Compound; Symmetry; System; Method; Density of electronic states g(E) within roughly 0.4 eV on either side of the Fermi level [states/eV per atom]
AuCu5Sn3Bi3; P3m1; neutral Au-on-Sn antisite (site 2 of 3), 36-atom cell; DFT (r2SCAN); 0.365